First-principles data

crystal	symmetry	case	method	result
MgCaZn3Se5	Imm2	-	HSE06	electron effective mass 0.18 m_e
MgO2	Pa-3, cubic	-1% biaxial strain in the (001) plane	r2SCAN	static k value 6.2
GaCu2Rh	P4/mmm, tetragonal	+2% uniaxial strain along [110]	PBEsol	calculated bandgap energy 0.00 eV
ScBiAl2O6	R3	-	r2SCAN	electron effective mass 0.61 m_e
Mg3STe2	Imm2, orthorhombic	-	r2SCAN+rVV10	electron effective mass 0.23 m_e
MgCsCl3	Pm-3m, cubic	on the lattice of CsCdCl3	HSE06	⟨dNN⟩ 2.862 angstrom; avg. NN distance at the Mg site (6 neighbors) 2.643 angstrom
Zn5MgS3Se3	P3m1, trigonal	+2.4% biaxial strain in the (0001) plane	r2SCAN	static k value 9.1
SnKP	P3m1, trigonal	-	PBEsol	bulk modulus B 31 GPa